Computed values

Compound  Space group  System  Theory  Remark  Result
Sc<sub>2</sub>Co<sub>3</sub>Ir  R-3m  (0001) surface, terminated by 3 Co over Sc  r2SCAN  -  workfunction 4.98 eV
HfZrO<sub>4</sub> (hafnium zirconate)  Pc  La–Ta complex (La<sub>Hf</sub>–Ta<sub>Hf</sub>), an ordered alloy  r2SCAN  some electrons of La_Hf–Ta_Hf(-3) may be the host's own; some electrons of La_Hf–Ta_Hf(-4) may be the host's own  (-3/-4) charge transition level above the VBM 4.43 eV
Mg<sub>2</sub>CdSe<sub>3</sub>  Cc  Mg on the Cd site, in the growth that favours it most  r²SCAN+rVV10 with HSE06 band edges  -  formation energy in the +2 charge state with the Fermi level at the valence band maximum 0.78 eV; formation energy in the 0 charge state with the Fermi level at the valence band maximum 0.03 eV
Ruddlesden-Popper Sr<sub>3</sub>Mn<sub>2</sub>O<sub>7</sub>  -  (001) surface, terminated by O over Sr, from the bulk band edges  HSE06  -  ionization potential 4.36 eV
Ag<sub>4</sub>Hg<sub>3</sub>Sn<sub>2</sub>Se<sub>9</sub>  P1  Se vacancy, site 1a at -0.04 0.34 0.41  r²SCAN+rVV10 with HSE06 band edges  further charges may be stable  (+2/0) charge transition level above the VBM 0.05 eV; (+2/0) charge transition level below the CBM 0.95 eV
Ba<sub>3</sub>(BO<sub>3</sub>)P  P6<sub>3</sub>/mmc  S-for-P substitution  r²SCAN with HSE06 band edges  -  (+1/0) charge transition level below the CBM 0.06 eV
1T-ZrTe2  P-3m1  -  r²SCAN+rVV10  -  DOS at the Fermi level (SOC included) 0.26 per eV per atom
Rb<sub>2</sub>Pb<sub>4</sub>O<sub>7</sub>  P-1  (001) surface, terminated by 2 O over Pb<sub>2</sub>O, from the bulk band edges  r2SCAN  -  ionization potential 5.31 eV
Sc<sub>3</sub>RhC<sub>4</sub>  C2/m  (110) surface, terminated by C over Sc, C and Rh  r2SCAN  -  workfunction 3.53 eV
wolframite-type GaTaO4  P2/c  Ta vacancy  r²SCAN with HSE06 band edges  further charges may be stable  (-1/-4) charge transition level above the VBM 2.50 eV; (-1/-4) charge transition level below the CBM 2.65 eV; (-4/-5) charge transition level above the VBM 2.73 eV; (-4/-5) charge transition level below the CBM 2.42 eV
Ag<sub>5</sub>Hg<sub>4</sub>P<sub>8</sub>Cl<sub>5</sub>  C2/m  (001) surface, terminated by half a plane of Ag over 2 Cl, from the bulk band edges  HSE06  -  conduction band minimum below the vacuum level 4.80 eV
CaIr<sub>2</sub>P<sub>2</sub>  P3<sub>2</sub>21  (0001) surface, terminated by half a plane of CaIr over P, from the bulk band edges  r2SCAN  -  ionization potential 4.48 eV
K3Ag3As2  R-3m  As vacancy  r²SCAN+rVV10 with HSE06 band edges  -  (+1/0) charge transition level above the VBM 1.49 eV; (+1/0) charge transition level below the CBM 0.15 eV
NiSbS  P213  (100) surface, ending in SbS over Ni  r2SCAN  -  workfunction 4.77 eV
MoO<sub>3</sub> (molybdic oxide)  P6<sub>3</sub>/m  Cu interstitial defect  r²SCAN with HSE06 band edges  further charges may be stable  (+3/+2) charge transition level above the VBM 0.22 eV; (+3/+2) charge transition level below the CBM 4.10 eV; (+2/+1) charge transition level above the VBM 1.42 eV; (+2/+1) charge transition level below the CBM 2.90 eV; (+1/0) charge transition level above the VBM 3.37 eV; (+1/0) charge transition level below the CBM 0.95 eV
LaScSi  I4/mmm  (103) surface, terminated by Sc over Si  r2SCAN  -  workfunction 3.36 eV
Zn<sub>0.933</sub>Pd<sub>0.067</sub>S  F-43m  substitutionally disordered alloy  r2SCAN  -  V/N 19.5 A^3/atom
CaTiO3  Cmcm  (110) surface, ending in 2 O over O, from the bulk band edges  HSE06  -  conduction band minimum below the vacuum level 3.62 eV
TbPtSb  F-43m  C-for-Sb substitution  HSE06  4f levels left out  (0/-1) charge transition level above the VBM 0.01 eV; (0/-1) charge transition level below the CBM 0.80 eV
AgAlSeS  Cc  S on the Al site  r²SCAN with HSE06 band edges  -  (+1/0) charge transition level above the VBM 0.58 eV; (+1/0) charge transition level below the CBM 2.10 eV; (0/-1) charge transition level above the VBM 1.21 eV; (0/-1) charge transition level below the CBM 1.48 eV; (-1/-2) charge transition level above the VBM 1.79 eV; (-1/-2) charge transition level below the CBM 0.89 eV
BaIr2Si9  C2/c  (001) surface, ending in Si over 2 Si, from the bulk band edges  HSE06  -  conduction band minimum below the vacuum level 3.77 eV
Ni<sub>4</sub>B<sub>3</sub>  C2/c  (11-1) surface, terminated by Ni over 2 Ni  r2SCAN  -  E<sub>surf</sub> 2.13 J/m2
BaTe<sub>2</sub> (barium ditelluride)  I4/mcm  As-for-Te substitution  HSE06  -  (0/-1) charge transition level above the VBM 0.33 eV; (0/-1) charge transition level below the CBM 0.79 eV
Sm(SeO<sub>3</sub>)Cl  Pnma  S-for-Cl substitution  DD-RSH-CAM  further charges may be stable; 4f levels left out  (+3/+2) charge transition level above the VBM 1.89 eV; (+3/+2) charge transition level below the CBM 6.04 eV; (+2/+1) charge transition level above the VBM 2.73 eV; (+2/+1) charge transition level below the CBM 5.21 eV; (+1/0) charge transition level above the VBM 3.13 eV; (+1/0) charge transition level below the CBM 4.80 eV
MgCd<sub>3</sub>Te<sub>4</sub>  P-43m  H interstitial defect  DD-RSH-CAM  -  (+1/-1) charge transition level above the VBM 1.51 eV; (+1/-1) charge transition level below the CBM 0.96 eV
LaZnPO  P4/nmm  P vacancy  r²SCAN with HSE06 band edges  further charges may be stable  (+1/0) charge transition level above the VBM 1.43 eV; (+1/0) charge transition level below the CBM 0.01 eV
BaMoOF<sub>4</sub>  Pbcm  (010) surface, terminated by 3 F over Ba, from the bulk band edges  HSE06  -  ionization potential 4.75 eV
ScInO3  R-3  interstitial Sc  r²SCAN with HSE06 band edges  further charges may be stable  ZPL (h⁺ capture at q = +2) 3.86 eV; reorganisation energy λ for hole capture by a centre of charge +2 0.99 eV; ⟨ħω⟩ (h⁺ capture, initial q = +2) 64 meV; lower bound to the Huang-Rhys S factor for hole capture at a centre in charge state +2 15.6; ΔE<sub>b</sub> (classical, nonradiative hole capture, q = +2) 2.07 eV; emission maximum assuming radiative hole capture by a center of charge +2 2.87 eV
BeGeN2  Pna21  Be on Ge's site, in equilibrium with the phases into which the crystal would decompose  r²SCAN with HSE06 band edges  further charges may be stable  formation energy in the -1 charge state with the Fermi level at the valence band maximum 4.65 eV; formation energy in the -2 charge state with the Fermi level at the valence band maximum 6.22 eV
SiAs<sub>4</sub>Se<sub>8</sub>  F-43m  Sn-for-As substitution  r²SCAN+rVV10 with HSE06 band edges  -  (+1/0) charge transition level above the VBM 0.57 eV; (+1/0) charge transition level below the CBM 0.46 eV; (0/-1) charge transition level above the VBM 0.71 eV; (0/-1) charge transition level below the CBM 0.32 eV
rhombohedral sodium azide  -  (10-14) surface, terminated by N over NaN  r2SCAN  -  shift of the outer N atoms toward the vacuum, relative to the slab midplane -0.33 Å
CaMgSe2  R-3m  Al on Mg's site, in the growth that favours it most  r²SCAN with HSE06 band edges  -  E<sub>form</sub> (E<sub>F</sub> at midgap) 0.64 eV